DFT results

## SiCoGe (P-62m)
PET-OMat-S (machine-learned potential) results
formation energy from the elements: 0.25 eV atom⁻¹

## Be2SnSiN4 (Ama2)
SevenNet-0+D3(BJ) (machine-learned potential) results
formation energy from the elements: -0.82 eV atom⁻¹

## CdHgZn2S4 (Cm)
vdW-DF results
average electron effective mass: 0.11 m₀

## antimony (Im-3m)
PBE results
mass density: 7.434 g cm⁻³
mean nearest-neighbour distance: 3.281 Å
lattice parameter a: 3.789 Å
average distance from the Sb site to its 8 nearest neighbors: 3.281 Å
measured: Sb (A7, R-3m): density 6.62 g/cm³

## SnSi3O8 (C2)
HSE06@PBE results
calculated min. direct gap: 5.502 eV

## LaBiAl2O6 (I-42m)
PBEsol results
volume: 10.7 Å³/atom

## YScAl2N4 (Pmm2), -3% uniaxial strain parallel to [100]
HSE06 results
calculated energy gap: 1.71 eV

## InGaAl2Sb4 (P3m1), -3% biaxial strain in the (0001) plane, other dimensions held
PBE+D2 results
calculated min. direct gap: 0.246 eV